compound, space group, system, functional, "resistivity times mean free path, ρλ (along c) [10⁻¹⁶ Ω m²]"
tetragonal RuTiHfN3, I4mm, at the lattice parameters of HfTiNbN3, PBEsol, 56.08
hexagonal In5Sr, P6/mmm, -, PBEsol, 16.92
LaRuIrB2, I-4m2, -, r2SCAN, 33.83
hexagonal GaMg2, P63/mmc, -, PBEsol, 9.572
AlB2-type scandium diboride, -, -, PBEsol, 10.87
ZrTaB4, P6/mmm, 1 + 1 superlattice, PBEsol, 9.761
La2CuSi3, P-6m2, -, r2SCAN, 109.6
Pd5Zn, P-62m, -, r2SCAN, 20.46